At the rev-vdW-DF2 level, AlI3 on Al/Ir-terminated IrAl(110) (remark: this method missed its lab check) shows an adsorption energy, with more negative values meaning stronger binding of -3.26 eV and an E_f [reference phases: Al(s), HI(g), H2(g)] of -5.98 eV.

At the rev-vdW-DF2//r2SCAN+rVV10 level, HCOOH adsorbed on Si(100)-(2×1), with one Cl on each dimer atom (coverage 0.85 per nm², intact) (remark: not checked against measurements; at best metastable, as a reacted form is lower in r2SCAN+rVV10) shows an E_ad (negative values indicate attraction to the surface) of -0.18 eV.

At the rev-vdW-DF2 level, hexafluoroacetylacetone (enol) adsorbed on bare Ni(111) (coverage 1.20 per nm², intact) (remark: the same calculation in r2SCAN+rVV10 missed its lab check) shows an E_ad (negative values indicate attraction to the surface) of -1.38 eV.

At the rev-vdW-DF2 level, CH4 adsorbed on the (110) facet of Mo5Si3 with Si as the terminating layer (remark: this method missed its lab check) shows an adsorption energy, with more negative values meaning stronger binding of -0.15 eV.

At the r2SCAN+rVV10//rev-vdW-DF2 level, adsorbed SiCl2(CH3)2 on W(110) (remark: the same calculation in rev-vdW-DF2 missed its lab check) shows an adsorption energy, with more negative values meaning stronger binding of -0.84 eV and a formation energy relative to CH4(g), SiH4(g), HCl(g) and H2(g) of -2.34 eV.

According to r2SCAN+rVV10, Si(nPr)Cl3 adsorbed on bare Mo(110) (coverage 0.89 per nm², intact) (remark: this method missed its lab check; at best metastable, as a reacted form is lower in r2SCAN+rVV10) has an E_ad (negative values indicate attraction to the surface) of -1.02 eV.

At the ωB97M-V//r2SCAN+rVV10 level, GeH4 on the silanol-free α-quartz SiO2(0001) surface terminated by Si–O–Si bridges (coverage 0.70 per nm², intact) (remark: not checked against measurements) shows an E_ad (negative values indicate attraction to the surface) of -0.20 eV.

At the r2SCAN+rVV10 level, adsorbed SiF2 on a bare monoclinic HfO2 (-111) surface (coverage 0.76 per nm², intact) (remark: not checked against measurements; a bond of the surface opens) shows an E_ad (negative values indicate attraction to the surface) of -0.44 eV.